- Ta at an Ir site in a-Ir45Ta55, unweighted average over sites: r²SCAN (remark: not checked against measurements; a learned potential made the glass; some hops end in hardly any well; only 1 site gave a value; sites were chosen for an easy hop of the host's atom) migration barrier into a neighboring Ir vacancy 0.18 eV